- CrB-type LaGa, (100) surface, d_slab = 8.9 Å: r²SCAN+SOC (remark: doubtful: it includes the strain energy of another functional's geometry) specific surface energy 1.07 J m-2
- TiMn2O6 in P-31m, (10-10) surface, 16.5 Å film: r2SCAN (remark: not the ground state) specific surface energy 2.04 J m-2
- rubidium magnesium manganese chloride (RbMgMnCl6) in C2, no. 5, (100) surface, d_slab = 6.5 Å: r²SCAN+rVV10 specific surface energy 0.22 J m-2
- titanium nitride (Ti4N3) in R-3m, no. 166, (11-20) surface, d_slab = 5.9 Å: PBEsol specific surface energy 2.92 J m-2
- CaF2-type nickel disilicide, (311) surface, d_slab = 14.6 Å: MACE-MPA-0 (machine-learned potential) specific surface energy 1.36 J m-2
- zirconium aluminum silicide (Zr2AlSi2) in C2/c, no. 15, (010) surface, d_slab = 5.2 Å: PET-OMAD-S (machine-learned potential) specific surface energy 1.76 J m-2
- yttrium scandium nitride (YScN2) in I41/amd, no. 141, (110) surface, d_slab = 13.3 Å: PET-OMAD-S+D3(BJ) (machine-learned potential) specific surface energy 2.93 J m-2
- CuGeNO in Pmc21, no. 26, (010) surface, d_slab = 6.7 Å: SevenNet-l3i5 (machine-learned potential) specific surface energy 1.15 J m-2
- silver zinc gallium telluride (AgZnGaTe3) in Cm, no. 8, (010) surface, d_slab = 8.7 Å: r2SCAN specific surface energy 0.26 J m-2
- Cu4Zn3Al2 intermetallic in P-3m1, no. 164, (10-10) surface, d_slab = 7.2 Å: HSE06 (remark: doubtful: it includes the strain energy of another functional's geometry) specific surface energy 1.18 J m-2
- uranium bismuth telluride (UBiTe) in P4/nmm, no. 129, (100) surface, d_slab = 10.9 Å: HSE06 (remark: doubtful: it includes the strain energy of another functional's geometry) specific surface energy 0.69 J m-2
- Nb4AlSiC2 in P-6m2, no. 187, (11-20) surface, d_slab = 7.8 Å: MS1 (remark: doubtful: it includes the strain energy of another functional's geometry) specific surface energy 2.57 J m-2
- lanthanum bismuth oxide (LaBiO4) in C2/c, no. 15, (001) surface, d_slab = 8.3 Å: r²SCAN+D3(BJ)-ATM specific surface energy 1.17 J m-2
- IrZn8 intermetallic in I4/mmm, no. 139, (100) surface, d_slab = 4.1 Å: PBEsol specific surface energy 1.10 J m-2
- PdNi intermetallic in P3m1, no. 156, (11-20) surface, d_slab = 6.6 Å: r2SCAN specific surface energy 1.84 J m-2
- HfZrB4 in P6/mmm, (11-20) surface, 4.7 Å film: WC (remark: doubtful: it includes the strain energy of another functional's geometry) specific surface energy 3.69 J m-2
- CoPt2 in I41/amd, (001) surface, 17.2 Å film: MEAM (force field) specific surface energy 2.26 J m-2
- Ag2CdSiTe4 in I-42m, no. 121, (100) surface, d_slab = 15.7 Å: r2SCAN specific surface energy 0.46 J m-2
- Y3Au2Ge4 in C2/m, (010) surface, 6.6 Å film: PBEsol specific surface energy 1.18 J m-2
- Pt2NiAg intermetallic in P4/mmm, no. 123, (110) surface, d_slab = 3.9 Å: r2SCAN (remark: doubtful: it includes the strain energy of another functional's geometry) specific surface energy 1.92 J m-2
- ZrInSb2 in Amm2, (010) surface, 4.0 Å film: HSE06 (remark: doubtful: it includes the strain energy of another functional's geometry) specific surface energy 0.81 J m-2
- strontium silver copper antimonide (SrAgCu2Sb2) in P-3m1, no. 164, (10-10) surface, d_slab = 7.6 Å: WC (remark: doubtful: it includes the strain energy of another functional's geometry) specific surface energy 0.98 J m-2
- MgLaZn in P-62m, (10-10) surface, 6.4 Å film: MACE-MPA-0 (machine-learned potential) specific surface energy 0.89 J m-2
- Si2CGe in Fmm2, (110) surface, 8.1 Å film: HSE06 (remark: doubtful: it includes the strain energy of another functional's geometry) specific surface energy 1.33 J m-2
- yttrium germanide (Y2Ge5) in Pmmn, no. 59, (100) surface, d_slab = 3.9 Å: r2SCAN specific surface energy 0.85 J m-2
- Nb2WMo8 intermetallic in C2/m, no. 12, (001) surface, d_slab = 6.8 Å: rev-vdW-DF2 (remark: doubtful: it includes the strain energy of another functional's geometry) specific surface energy 3.44 J m-2
- francium sodium bromide (Fr2Na3Br5) in C2/m, no. 12, (010) surface, d_slab = 9.3 Å: r²SCAN+rVV10 specific surface energy 0.28 J m-2
- potassium nickel selenide (K2Ni3Se4) in Fddd, no. 70, (010) surface, d_slab = 10.4 Å: HSE06 (remark: doubtful: it includes the strain energy of another functional's geometry) specific surface energy 0.98 J m-2
- yttrium zirconium antimonide (Y5ZrSb6) in C2/m, no. 12, (010) surface, d_slab = 6.4 Å: r²SCAN+SOC (remark: doubtful: it includes the strain energy of another functional's geometry) specific surface energy 1.18 J m-2
- Au4Ag5 intermetallic in I4/mmm, no. 139, (110) surface, d_slab = 6.1 Å: r2SCAN specific surface energy 0.98 J m-2
- hafnium tungsten silicide (Hf2WSi2) in P4/mbm, no. 127, (100) surface, d_slab = 13.2 Å: r²SCAN+rVV10+SOC (remark: doubtful: it includes the strain energy of another functional's geometry) specific surface energy 3.04 J m-2
- IrIn3 in Cmcm, (001) surface, 8.7 Å film: HSE06 (remark: doubtful: it includes the strain energy of another functional's geometry) specific surface energy 0.91 J m-2